RPBE on rescaled r2SCAN geometries run on copper (space group Fm-3m), freestanding 0.18 nm thick membrane with (100) surface orientation, made, 1 atomic layer, 300 K, current along [011] (remark: not checked against measurements) finished: ballistic conductance per unit width at E − EF = -0.2 eV = 3.02 G₀/nm, ballistic conductance per unit width at E − EF = -0.1 eV = 3.06 G₀/nm, ballistic conductance per unit width at E − EF = +0.1 eV = 3.15 G₀/nm, ballistic conductance per unit width at E − EF = +0.2 eV = 3.20 G₀/nm